First-principles data

Within DFT-PBEsol, substitutional Si (Mo site) at the 1/2⟨111⟩ dislocation of screw character in molybdenum (Im-3m) (b = 1/2⟨111⟩, ξ ∥ ⟨111⟩, defect repeated periodically every 8.1 Å along the line) is found to have a distance from Si to its nearest atom (at the core) of 2.59 Å, a Löwdin charge of Si (at the core) of -0.36 e, a distance of its best site from the core's centre of 1.6 Å and an excess Voronoi volume of its best site in the clean core of 3.3 %.